thermal atomic layer deposition of iridium on Ir(111) from alternating pulses of IrCl(CO)3 and AlH3(N(CH3)3), doses: 10 Pa for 2 s then 100 Pa for 10 s, with 5 s purges / a mean-field microkinetic model on optB88-vdW//rev-vdW-DF2 (worse than guessing on published processes) (remark: this model missed its lab check; the model has no sink for the precursor's carbon, so any that stays limits growth; no growth of Ir, with solid C favoured; that may be false, as this functional puts deposition too far uphill) / net Ir GPC at 100 °C 0.089 atoms/nm²